Q: What does rVV10 give for an isolated sheet of Ge8S3Se3Te2 (Cm) (number of layers: 1)?
A: The cleaving energy is 0.5 J/m².